Computed values

barium zinc oxysulfide (BaZnOS) (Pca2₁, No. 29), (100) slab, film thickness 12.5 Å; r²SCAN; surface energy 0.42 J/m2
CuPSr (P6̄m2, No. 187), Rb replacing Sr (RbSr), on 1 of 8 sublattice sites; r²SCAN; lattice constant a 4.057 Å; lattice constant c 4.440 Å; mean distance from the doped site to its 12 nearest neighbours 3.274 Å; change in volume per atom 1.595 %
BaIrNiAs2 (I-4m2); MACE-MPA-0 (machine-learned potential); formation energy -0.61 eV/atom
AsBa₄Br₅ (Immm, No. 71), (100) slab, film thickness 4.9 Å; HSE03; calculated band gap 2.12 eV